DFT results

When a sheet of Ta2MoWS8 is calculated with PET-OMAD-S (machine-learned potential), the mixing enthalpy ΔH_mix with respect to TaWS4 and TaMoS4 in the same 2D structure is -0.933 meV atom⁻¹.